Compound & Case & Method & Remark & Result \\
\hline
a free-standing (010) film of 6 cation layers cut from polar orthorhombic (Pca21) ZrO2 & polar axis c, with 1 HCl taken up on each face per 27 Å² cell & r2SCAN+rVV10 & not checked against measurements & effective coordination number in cation layer 1 (counted from the surface, mean of both faces) 6.3; effective coordination number in cation layer 2 (counted from the surface, mean of both faces) 6.8; effective coordination number in cation layer 3 (counted from the surface, mean of both faces) 6.8 \\
freestanding (210)-oriented antipolar Pbca Hf$_{0.5}$Zr$_{0.5}$O$_2$ thin film with a thickness of 7 cation layers & indices based on a 10.0 × 5.2 × 5.1 Å unit cell, layered Hf/Zr ordering, bare surfaces & r2SCAN+rVV10 & not checked against measurements & effective coordination number in cation layer 1 (counted from the face with the higher vacuum level) 4.5; effective coordination number in cation layer 2 (counted from the face with the higher vacuum level) 6.7; effective coordination number in cation layer 3 (counted from the face with the higher vacuum level) 6.8; effective coordination number in cation layer 4 (counted from the face with the higher vacuum level) 6.8; effective coordination number in cation layer 5 (counted from the face with the higher vacuum level) 6.9; effective coordination number in cation layer 6 (counted from the face with the higher vacuum level) 6.7 \\
free-standing (111) slab of polar orthorhombic (Pca21) HfO$_2$ with 5 cation layers & polar axis: c, adsorbed H$_2$O: 2 per face, cell area: 45 Å² & r2SCAN+rVV10 & not checked against measurements & effective coordination number in cation layer 1 (counted from the polarization's positive face) 6.0; effective coordination number in cation layer 2 (counted from the polarization's positive face) 6.4; effective coordination number in cation layer 3 (counted from the polarization's positive face) 6.5; effective coordination number in cation layer 4 (counted from the polarization's positive face) 6.6; effective coordination number in cation layer 5 (counted from the polarization's positive face) 6.3 \\
free-standing α-Al$_2$O$_3$(10$\bar{1}$0) slab (corundum, R$\bar{3}$c) with 13 cation layers & pristine surface, indexed using lattice parameters 4.8, 4.8 and 13.0 Å & r2SCAN+rVV10 & not checked against measurements & effective coordination number in cation layer 1 (counted from the surface, mean of both faces) 3.8; effective coordination number in cation layer 2 (counted from the surface, mean of both faces) 5.0; effective coordination number in cation layer 3 (counted from the surface, mean of both faces) 5.5; effective coordination number in cation layer 4 (counted from the surface, mean of both faces) 5.7; effective coordination number in cation layer 5 (counted from the surface, mean of both faces) 5.8; effective coordination number in cation layer 6 (counted from the surface, mean of both faces) 5.8 \\
free-standing α-PbO$_2$-type (Pbcn) TiO$_2$(001) slab with 5 cation layers & pristine surface, indexed using lattice parameters 4.5, 5.5 and 4.9 Å & r2SCAN+rVV10 & not checked against measurements & effective coordination number in cation layer 1 (counted from the surface, mean of both faces) 4.3; effective coordination number in cation layer 2 (counted from the surface, mean of both faces) 5.7; effective coordination number in cation layer 3 (counted from the surface, mean of both faces) 5.4 \\
isolated MgO(110) slab of 10 cation planes built from the B1 (Fm-3m) phase & lateral cell dimensions optimized, as-cut areas used, no adsorbates & r2SCAN+rVV10 & not checked against measurements & effective coordination number in cation layer 1 (counted from the surface, mean of both faces) 4.0; effective coordination number in cation layer 2 (counted from the surface, mean of both faces) 5.8; effective coordination number in cation layer 3 (counted from the surface, mean of both faces) 5.9; effective coordination number in cation layer 4 (counted from the surface, mean of both faces) 5.9; effective coordination number in cation layer 5 (counted from the surface, mean of both faces) 5.9 \\
free-standing fluorite-type CeO$_2$ (Fm-3m) nanosheet with (100) faces and 6 cation layers & double-sided H$_2$O adsorption, 1 per side per 29 Å² cell & r2SCAN+rVV10 & not checked against measurements & effective coordination number in cation layer 1 (counted from the surface, mean of both faces) 6.5; effective coordination number in cation layer 2 (counted from the surface, mean of both faces) 7.8; effective coordination number in cation layer 3 (counted from the surface, mean of both faces) 8.0 \\
free-standing wurtzite (P6_3mc) ZnO(11$\bar{2}$0) slab with 3 cation layers & adsorbate-free & r2SCAN+rVV10 & not checked against measurements & effective coordination number in cation layer 1 (counted from the surface, mean of both faces) 2.9; effective coordination number in cation layer 2 (counted from the surface, mean of both faces) 4.0 \\
unsupported slab model of β-Ga$_2$O$_3$($\bar{2}$01) built from 6 cation layers of the C2/m crystal & planes indexed in a 12.2 × 3.0 × 5.8 Å lattice, (2×1) surface mesh, loading of 4 HF/45 Å² on each face & r2SCAN+rVV10 & not checked against measurements & effective coordination number in cation layer 1 (counted from the surface, mean of both faces) 5.6; effective coordination number in cation layer 2 (counted from the surface, mean of both faces) 4.9; effective coordination number in cation layer 3 (counted from the surface, mean of both faces) 4.9 \\
free-standing wurtzite (P6_3mc) AlN(11$\bar{2}$0) slab with 8 cation layers & adsorbate-free & r2SCAN+rVV10 & not checked against measurements & effective coordination number in cation layer 1 (counted from the surface, mean of both faces) 3.0; effective coordination number in cation layer 2 (counted from the surface, mean of both faces) 4.0; effective coordination number in cation layer 3 (counted from the surface, mean of both faces) 4.0; effective coordination number in cation layer 4 (counted from the surface, mean of both faces) 4.0 \\
free-standing (01-11) film of 2 cation layers cut from hexagonal (P-3m1) La2O3 & pristine surface, indexed using lattice parameters 3.9, 3.9 and 6.1 Å & r2SCAN+rVV10 & not checked against measurements & effective coordination number in cation layer 1 (counted from the surface, mean of both faces) 5.0 \\